{"compound": "low-density amorphous InGaZnO4 (5.24 g/cm³)", "system": "In atom (bonded to 6 O; to 5 O without the defect; 2.78 Å from the defect) at interstitial H (charge -1; as a hydroxyl; nearest metals Ga at 2.5 Å, In at 2.6 Å, In at 2.8 Å, In at 2.8 Å and In at 3.1 Å)", "method": "LAK on r²SCAN geometries", "remark": "such values missed their lab check, which had only other elements; a learned potential made the glass; metals trap two of the electrons, and in HSE06 such forms are almost never as stable as charge +1", "¹¹⁵In NQCC (C_Q) [MHz]": 222}